First-principles data

crystal	case	theory	remark	ΔBE(Ta 4f7/2) vs. the substrate peak [eV]
TaN(100) (cubic, clean, distorted)	surface Ta atom (bonded to 5 N, and to C of the adsorbate; 0.5 Å below the adsorbate-free surface's top heavy atom; one of 2 alike) beside intact adsorbed pyrrole, coverage = 0.65/nm2	PBEsol ΔSCF on r²SCAN+rVV10 geometries	its lab check passed, but had no case like this; the thin slab distorts; the surface is metastable, as it has a lower form; the slab is probably too thin, so it may be 0.4 eV off	-0.36